| Formula | Space group | Theory | Remark | Alloy formation enthalpy from the Fm-3m parent compounds HfN and InN [meV/atom] |
|---|---|---|---|---|
| HfIn2N3 | Immm | DFT (PBEsol) | doubtful: the cell and its end members may not have kept one structure | 188.9 |